First-principles data

crystal & space group & system & method & remark & result \\
\hline
lone N$_{2}$ molecule on free-standing graphene with a one-ring nanopore of six missing atoms & - & TS geometry for crossing the membrane & r²SCAN+rVV10 & a lower path may be missing; the gas bonds to the opening on its way, and may stay there; the molecule can also react with the sheet; within the noise & guest harmonic frequency ω (4th highest mode, fixed sheet) 98 cm⁻¹; guest harmonic frequency ω (5th highest mode, fixed sheet) 86 cm⁻¹ \\
amorphous InGaZnO4 (cooled at 3 K/ps) & - & nearest metal to an H on metal at interstitial H (charge -1) & HSE06 ΔSCF on r²SCAN geometries & not checked against measurements; a learned potential made the glass; without the cell's charged background, about 0.2 eV higher per unit of positive charge; most sites include a lasting rearrangement of the glass; most sites probably have a lower form & average In 3d chemical shift at 8 indium sites from the mean indium binding energy in the defect-free film -0.13 eV; lowest shift in In 3d core-electron binding energy (ΔCEBE) among 8 indium sites, measured from the indium mean in the defect-free film -0.37 eV; In 3d BE shift vs. the defect-free film's In mean (highest of 8 sites occupied by In) 0.57 eV; average In 3d binding energy of the 3 sites bonded to 4 O and 1 H minus the average for In in the defect-free film -0.23 eV; average In 3d binding energy of the 4 sites bonded to 5 O and 1 H minus the average for In in the defect-free film -0.24 eV \\
amorphous InZnO_x (In/Zn = 1/3) & - & Zn atom (bonded to 3 O; 3.89 Å from the defect) at interstitial H (charge +1; as a hydroxyl; nearest metals Zn at 2.3 Å, Zn at 2.5 Å, In at 2.6 Å, In at 2.9 Å and Zn at 2.9 Å) & r2SCAN & such values missed their lab check; a learned potential made the glass; includes a lasting rearrangement of the glass & ⁶⁷Zn quadrupole coupling constant (C_Q) 54.7 MHz; quadrupole asymmetry parameter η 0.13 \\
clean MgO(100) & - & ordered monolayer of the amine C12H27N (R-NH2 → RNH2*, R = dodecyl), 2-molecule cell, 3.25 molecules/nm² & r²SCAN+rVV10 on rev-vdW-DF2 geometries & not checked against measurements & reaction energy per molecule relative to the uncoated surface and gas-phase molecules (negative = favorable) -1.63 eV \\
alpha-Al$_{2}$O$_{3}$ & - & defect pair of an interstitial hydrogen atom and a substitutional gallium impurity at the aluminum site ($\mathrm{H_{i}}$–$\mathrm{Ga_{Al}}$), spin-polarized, total moment 0 μB at charge state -1 and 1 μB at charge state -2 & HSE06 & from an extrapolated curve; such values missed their lab check & Franck–Condon energy E$_{FC}$ in final charge state -2, from the ground-state geometry of initial charge state -1 1.68 eV; Huang–Rhys factor for lattice relaxation after the charge-state change -1 → -2, evaluated in charge state -2 31 \\
4H-polytype SiC(0001) with a full layer of H, one on each top Si atom & - & recoil ejection of SiH from the surface, kick 25° from the outward normal at a random open azimuth to the group SiH as a whole, which has 3 Si-C bonds to the surface and whose Si lies 1.49 Å below the highest atom, 0.98 nm² cell at 0 K & r2SCAN & - & mean Si–C anchoring bond length, pre-kick 1.88 angstrom; d_Si–H (intragroup, before kick) 1.49 angstrom; initial net Bader charge of the group 2.05 e \\
H-covered Si$_{0.5}$Ge$_{0.5}$(100) surface (2×1, 1 H on each dimer atom) & - & etch step (*Ge)(*Si)(*SiH)Ge(OH) + H2O(g) → (*Ge)(*Si)Ge(OH)2 + *SiH2 (H2O breaking the Ge-Si dimer bond), Ge site, starting neighbours O 1.81 Å, Si 2.40 Å, Si 2.48 Å, Ge 2.45 Å, the 2.48 Å bond breaks, 1.22 nm² surface cell & HSE06-D3(BJ)//r²SCAN+rVV10 with a ωB97M-V cluster correction & r2SCAN+rVV10 missed its lab check on barriers; one random arrangement of the alloy & reaction barrier measured from the adsorbed initial state 1.49 eV; TS energy relative to isolated reactants 1.03 eV; reverse barrier height 1.44 eV \\
wurtzite GaN & P6$_{3}$mc & defect pair of a substitutional oxygen impurity at the nitrogen site and a substitutional iron impurity at the gallium site (ON–FeGa), charge +1, spin 5/2, about Cs symmetry, nucleus: Ga with 4 N at 1.94 to 1.96 Å, 3.18 Å from the atom with the most spin, mean of 2 alike & HSE06 & the isotropic part lacks core polarization & isotropic hyperfine parameter a(⁶⁹Ga) 6.45 MHz; ⁶⁹Ga anisotropic hyperfine parameter b (A∥ = a + 2b) 1.17 MHz \\
sphalerite (ZnS) & - & interstitial boron atom ($\mathrm{B_{i}}$) & r²SCAN with HSE06 band edges & a lower state may be missing; a further charge may be stable & most positive stable charge 3 e; q$_{min}$ (lowest stable charge state) -1 e \\
amorphous In-Ga oxide (In:Ga = 2:1) & - & O atom (bonded to 1 In and 2 Ga; 3.05 Å from the defect) at interstitial H (charge -1; as a hydroxyl; nearest metals In at 2.5 Å, In at 2.7 Å, In at 2.7 Å, In at 2.7 Å and In at 2.8 Å) & r2SCAN & such values missed their lab check; a learned potential made the glass; metals trap two of the electrons, and in HSE06 such forms are almost never as stable as charge +1; includes a lasting rearrangement of the glass & ¹⁷O C_Q 4.95 MHz; quadrupole asymmetry parameter η 0.20 \\
polar Pca2₁ phase of ZrO$_{2}$ with 6.25 cat.% Tb and compensating vacancies on 1.56% of O sites & - & stress-free, single Zr$_{30}$Tb$_{2}$O$_{63}$ special quasirandom structure, collective polarization reversal through the Pbcm intermediate with oxygen crossing the cation planes & PBEsol & the same calculation in r2SCAN+rVV10 missed its lab check; real films switch at far lower fields & intrinsic coercive field from max. dE/dP along the path, forward switching 15.8 MV/cm; intrinsic switching field from the maximum slope of the energy path, backward 14.7 MV/cm \\
the product complex of the gas-phase protolysis PtF6 + N2H4 → Pt(NH2NH)F5 + HF & - & triplet & PBE0-D3(BJ)//ωB97X-D3(BJ) & not checked against measurements; strong spin-orbit coupling is left out & H$_{rel}$ (298 K, separated reactants as zero) -367.4 kJ/mol \\